First-principles data

Q: What does r2SCAN+rVV10 give for monoclinic As2Se3 (C2/m, No. 12)?
A: The magnetization M is 0.00 μB/atom.

Q: What does r2SCAN give for orthorhombic HfSe2O8 (Pnma, No. 62)?
A: The ΔEf is -1.45 eV/atom.

Task: estimate the r2SCAN result for La2Au3In5 (Cmc21).
Answer: G-modulus 33 GPa and Young's modulus (Y) 87 GPa

Task: estimate the r2SCAN result for hexagonal Sc2Y3Ge3 (P6_3/mcm, No. 193) (remark: the magnetic order is undecided).
Answer: largest atomic magnetic moment 0.15 μB, saturation magnetic polarisation Js 0.04 T, absolute spin polarisation at the Fermi level 19 % and E(lowest non-FM order) − E(FM) 3 meV per magnetic atom

In experiments on Ga2O3 (C2/m), the band gap is 4.9 eV (bulk).
Q: What does DD-r2SCANH with spin-orbit coupling give for Rh2O3(II)-type Ga2O3?
A: The calculated Eg is 5.39 eV.

Q: What does r2SCAN give for the (010) surface of Pb2ZrS4 (Pbam)?
A: The valence band maximum below the vacuum level is 5.33 eV.

Task: estimate the r2SCAN+rVV10 result for inverse spinel In2MgO4 (Imma, No. 74).
Answer: mean atomic volume 12.4 Å³/atom

Q: What does r2SCAN+rVV10 give for monoclinic HgAg3Br3 (C2/m, No. 12)?
A: The mean atomic volume is 26.9 Å³/atom.

Q: What does r2SCAN give for the (110) face of tetragonal CuLiO (I4/mmm, No. 139)?
A: The valence band maximum below the vacuum level is 3.86 eV.

Task: estimate the r2SCAN+rVV10 result for MgHgGe2P4 (I-4).
Answer: magnetization M 0.00 μB/atom

Q: What does r2SCAN give for tetragonal SiSe2 (I-42d, No. 122)?
A: The magnetization M is 0.00 μB/atom.

Q: What does r2SCAN give for orthorhombic TlP5 (Pmc2_1, No. 26)?
A: The magnetization M is 0.00 μB/atom.

Q: What does phonons at Γ and the response to a field (r2SCAN) give for Pb2SeS (R-3m)?
A: The effective POP energy is 22 meV.

Q: What does r2SCAN, intrinsic part, bands filled at 300 K give for orthorhombic MoNb (Cmmm, No. 65)?
A: The r2SCAN spin Hall conductivity with spin polarization parallel to the spin current is 74 ħ/e S/cm and the σSH (r2SCAN) is -462 ħ/e S/cm.

Task: estimate the r2SCAN+rVV10 result for tetragonal Pt3CaGe (P4/nmm, No. 129).
Answer: mean atomic volume 18.2 Å³/atom

Q: What does r2SCAN+rVV10 give for orthorhombic Bi4CaO9 (Cmc2_1, No. 36)?
A: The G-modulus is 55 GPa and the Young's modulus (Y) is 132 GPa.

Task: estimate the Boltzmann equation in r2SCAN+rVV10 result for monoclinic ThK2S3 (C2/m, No. 12).
Answer: fractional contribution of intermode tunnelling to κph at T = 300 K from the phonon Boltzmann equation in r2SCAN 7.00 %, ratio of largest to smallest principal lattice thermal conductivity at 300 K from the phonon Boltzmann equation at the r²SCAN level 1.75, lattice contribution to the thermal conductivity along the least conducting axis at 300 K, calculated by solving the BTE with the r²SCAN functional 1.52 W/mK, mean relative phonon linewidth at 300 K (BTE, r2SCAN) 2.00 % and mean κ_lat at T = 300 K obtained by solving the phonon Boltzmann equation with r2SCAN force constants 2.11 W/mK

Task: estimate the Meep, on r2SCAN result for rhombohedral Sc2GeS (R-3m, No. 166).
Answer: polarization extinction ratio (PER) of the wire grid at 193 nm 21.3 dB and 193 nm transmittance as a wire-grid polarizer 28 %

Q: What does r2SCAN+U+rVV10 give for monoclinic BiO2 (C2/c, No. 15)?
A: The κL along a at 300 K (BTE, r2SCAN+U) is 5.50 W/mK, the r2SCAN+U phonon thermal conductivity in the b direction at 300 K from the Boltzmann transport equation is 4.42 W/mK, the r²SCAN+U Boltzmann transport lattice thermal conductivity κ_lat along [001] at 300 K is 5.74 W/mK, the relative weight of four-phonon processes in the scattering of heat-conducting phonons at 300 K (r2SCAN+U Boltzmann transport) is 8.1 %, the mean free path at which the normalized cumulative κph reaches 0.5 at 300 K in r²SCAN+U BTE calculations is 20.3 nm and the average lattice thermal conductivity of the isotopically pure crystal at 300 K (BTE, r2SCAN+U) is 4.93 W/mK.

Q: What does r2SCAN give for monoclinic HgCu2SiSeS3 (Cm, No. 8)?
A: The r2SCAN phonon thermal conductivity in the a direction at 300 K from Boltzmann transport theory is 1.57 W/mK, the κ_lat,b (300 K, BTE, r2SCAN) is 1.42 W/mK, the phonon thermal conductivity along the c axis at 300 K from r2SCAN Boltzmann transport calculations is 1.13 W/mK, the r2SCAN BTE mean free path Λ50 at 50% thermal conductivity accumulation at 300 K is 42.6 nm, the average lattice thermal conductivity κL at 300 K without isotope scattering (Boltzmann transport equation, r2SCAN) is 1.28 W/mK and the four-phonon scattering fraction for heat-carrying modes at 300 K from the Boltzmann transport equation with r2SCAN is 25.6 %.

Task: estimate the r2SCAN+rVV10 result for rhombohedral InSbTe3 (R3m, No. 160).
Answer: splitting between the lowest and next conduction bands at the conduction band minimum 1.22 eV, minimum splitting between the top two valence bands near the VBM 0.55 eV, effective hole mass mh* along the direction of smallest mass 0.49 mₑ, maximum eigenvalue of the hole effective-mass tensor 0.91 mₑ, magnitude of the exchange splitting of the valence band edge 0.00 eV and energy separation between the highest and second-highest valence bands at the VBM k-point 0.67 eV

Q: What does revTPSS give for Ti2WCo9 (R3m)?
A: The magnetization M is 0.00 μB/atom.

Q: What does r2SCAN give for La8Sn5Te (I-4) (remark: the magnetic order is undecided)?
A: The magnetization M is 0.13 μB/atom.

Q: What does r2SCAN give for Mg3Al14O24 (Cm)?
A: The r2SCAN BTE mean free path Λ50 at 50% thermal conductivity accumulation at 600 K is 47.3 nm and the four-phonon scattering fraction for heat-carrying modes at 600 K from the Boltzmann transport equation with r2SCAN is 4.9 %.